Q: What does r²SCAN give for ThIr in Cmcm?
A: The γ (most stable face and termination) is 1.09 J/m² and the work function of the most stable termination of the lowest-energy surface is 3.90 eV.

Q: What does r²SCAN give for LaAuAl in Pnma, no. 62?
A: The γ (most stable face and termination) is 0.82 J/m² and the work function of the most stable termination of the lowest-energy surface is 2.56 eV.

Q: What does r²SCAN give for SrMo2As2 in I4/mmm, no. 139?
A: The γ (most stable face and termination) is 0.68 J/m² and the work function of the most stable termination of the lowest-energy surface is 1.96 eV.

Q: What does r²SCAN give for CrB-type ScSi in Cmcm?
A: The γ (most stable face and termination) is 1.21 J/m² and the work function of the most stable termination of the lowest-energy surface is 2.57 eV.